Computed values

Na2ZnGe2S6 (Cc, No. 9) was studied in B3LYP (remark: it relaxed far from the starting structure), where its lattice parameter a equals 7.511 Å, its lattice constant b equals 12.682 Å, its cell parameter along the c axis equals 12.020 Å and its β equals 103.76 °.
tetragonal barium dicarbide was studied in PBE+D3, where its formation energy from the elements equals 0.08 eV/atom. As measured, it has a formation enthalpy of -17.7 kcal/mol (298 K).
CeRu2Si2 (I4/mmm, No. 139) was studied in RPBE, where its m_spin(Ce) equals 0.51 Bohr magnetons.
delta-NaAsSe2 was studied in BLYP, where its formation energy from the elements equals -0.59 eV/atom.